Computed values

Crystal, Case, Functional, Remark, "avg. ¹⁷O QCC magnitude (C_Q, all sites) [MHz]", Average absolute ¹⁷O NQCC (C_Q) across the 15 sites bonded to 3 metal cations [MHz], Average absolute ¹⁷O NQCC (C_Q) across the 72 sites bonded to 4 metal cations [MHz], Average absolute ¹⁷O NQCC (C_Q) across the 3 sites bonded to 5 metal cations [MHz]
In-Zn-O in the amorphous phase (In:Zn at. ratio 1:1), "90 O atoms, defect-free, quenched sample 6", r²SCAN with semicore states, such values missed their lab check; a learned potential made the glass, 2.63, 4.09, 2.40, 0.94